DFT results

| Formula | Space group | Case | Method | Remark | Result | measured |
|---|---|---|---|---|---|---|
| Co4GeSi | P4/mmm | - | HSE06 | doubtful | volume 13.4 Å³/atom | - |
| Al5N2P3 | R3m | -0.8% uniaxial strain along [11-20] | PBEsol | - | lowest optical phonon at the zone centre (negative if imaginary) 68.40 cm⁻¹ | - |
| Sr2AlO4 | I4/mmm | - | HSE06 | - | shear modulus (Hill average) 61.61 GPa; Young's modulus (Hill average) 157.7 GPa; elastic constant C11 181.1 GPa; elastic constant C12 81.06 GPa; elastic constant C13 82.77 GPa; elastic constant C33 222.3 GPa | - |
| CuPtSn8 | C222 | - | r²SCAN | - | density of states within about 0.2 eV of the Fermi level 0.386 states/eV per atom | - |
| VRh | Cmmm | +1.5% biaxial strain in the (100) plane | PBEsol+SOC | - | density of states within about 0.2 eV of the Fermi level 0.758 states/eV per atom; mean Fermi velocity 2.541 10⁵ m/s | - |
| ordered Ba0.5Ca0.5SnO3 | Imm2 | - | r²SCAN | doubtful | hole mass (harmonic mean over directions) 2.084 m_e | - |
| baria | F-43m | - | WC | - | volume 25.6 Å³/atom | - |
| Y2NiP | Amm2 | - | optB88-vdW | doubtful: it includes the strain energy of another functional's geometry | formation energy -1.03 eV/atom | - |
| TiRh2NiB | P4/mmm | - | MACE-MPA-0 (machine-learned potential) | without LO-TO splitting | highest zone-center phonon 614 cm-1 | - |
| TiSnPtS6 | R3 | at 2 GPa | PET-MAD-S 1.6+D3(BJ) (machine-learned potential) | without LO-TO splitting | highest zone-center phonon 345 cm-1 | - |
| MgY2Li | P4mm | - | PBEsol | - | formation energy 0.02 eV/atom | - |
| beta-Ga2O3 | C2/m | - | HSE06 | - | formation energy -1.96 eV/atom | formation enthalpy -1080 kJ/mol (298 K) |
| Cd3Zn3S2Te4 | Cm | - | r²SCAN | without LO-TO splitting | highest zone-center phonon 277 cm-1 | - |
| ordered Ga0.75Al0.25P0.5Sb0.5 | Pmm2 | - | LDA | - | calculated band gap 0.19 eV | - |
| CoIrGe2 | Pmn21 | - | PBEsol | without LO-TO splitting | highest zone-center phonon 287 cm-1 | - |
| Hg2AuCu | P4/mmm | - | PBEsol | doubtful: the cell and its end members may not have kept one structure | energy of mixing from Au3Cu and Hg3Cu in the Pm-3m structure -10.08 meV/atom | - |
| WV2Ru5 | Fmm2 | - | PBEsol | - | elastic Debye temperature 412.4 K | - |
| SrAgSi3 | I4mm | on the lattice of SrAgGe3 | PBEsol | - | resistivity at 300 K 30.1 μΩ cm | - |
| hafnium(IV) telluride | P63mc | -2% biaxial strain in the (0001) plane | r2SCAN+rVV10 | - | lowest optical phonon at the zone centre (negative if imaginary) 16.50 cm⁻¹ | - |
| Pb2PtS6 | C2/m | - | r2SCAN+rVV10 | - | electron effective mass 0.51 m_e | - |
| α-cristobalite silicon(IV) oxide | P41212 | +1% biaxial strain in the (001) plane, other dimensions held | G0W0+BSE | - | binding energy of the lowest direct exciton 1.318 eV; refractive index at 589 nm with excitons 1.466 | unstrained SiO2 (α-cristobalite, P41212): refractive index 1.484 (at 589.2 nm); unstrained SiO2 (α-quartz, P3121): exciton binding energy 0.6 eV (single crystal, approximate, absorption edge minus first exciton peak) |
| Hg3Zn3Se4Te2 | Cm | - | rMS-RPBEl | doubtful: the gap is so narrow that the bands may be crossed or inverted | calculated band gap 0.09 eV | - |
| ordered Mg0.75Cd0.25PtIn | P-43m | - | PBEsol | - | volume 21.0 Å³/atom | - |
| CdAs2 | I4122 | -2.4% uniaxial strain along [110] | M06-HF | - | calculated band gap 5.30 eV | unstrained CdAs2 (I4122): band gap 1.0 eV (298 K) |